First-principles data

MnTl2GeTe4 (I-42m)
functional: r2SCAN+rVV10
vibrational free energy at 50 K: 15 meV/atom
vibrational free energy at 100 K: 4 meV/atom
vibrational free energy at 200 K: -31 meV/atom
vibrational free energy at 298 K: -79 meV/atom
vibrational free energy at 600 K: -269 meV/atom
vibrational free energy at 1000 K: -580 meV/atom

Cu2BiLaO2S2 (P4mm)
functional: r2SCAN
static relative permittivity: 37.0